According to r2SCAN, SrMgCd2O4 in Pmn2_1, orthorhombic has a volume of 16.0 Å³ per atom.